PET-OMAD-S (machine-learned potential) gives Ru4Cu3Ag in R-3m an average volume per atom of 13.2 Å³/atom.

DFT (PBEsol) predicts that a (110) thin film of AlAs (aluminium arsenide) (~8 Å thick, outermost As replaced by Sb) has a valence band maximum below the vacuum level of 4.73 eV.